Computed values

We ran DFT-r2SCAN on calcium silver fluoride (CaAg2F8) [P4/mcc] and found that its mass density is 4.10 g/cm³, its E_hull (compound itself excluded from the hull) is -37 meV per atom and its crystal binding energy relative to isolated atoms is 3.37 eV/atom. When cobalt hafnium oxide (CoHf2O5) [Cmc21] is calculated with r2SCAN+U, the V/N is 11.1 A^3/atom. When magnesium ruthenium antimonide (Mg5Ru8Sb3) [Pm-3m] (without spin polarization) is calculated with r2SCAN+rVV10, the mass density is 8.89 g/cm³, the crystal binding energy relative to isolated atoms is 4.55 eV/atom and the total density of states (TDOS) at E_F is 0.91 per eV per atom. We ran r2SCAN+rVV10 on magnesium tin molybdenum selenide (Mg2SnMoSe6) [P21/m] and found that its V/N is 22.6 A^3/atom. When Cs4LiInSn3 intermetallic [Cc] is calculated with TASK, the calculated smallest vertical gap minus fundamental gap at the TASK level is 0.00 eV. We ran DFT-r2SCAN on strontium molybdenum oxide (SrMo2O5) [C2/m] and found that its net spin moment is 0.00 μB/atom. When a (100)-oriented surface of FePd2Au intermetallic [I4/mmm] is calculated with DFT-r2SCAN, the work function is 4.70 eV. We ran DFT-r2SCAN on Ho3Ru3InGa8 intermetallic [Pm-3m] (remark: 4f levels left out) and found that its calculated E_gap is 0.00 eV.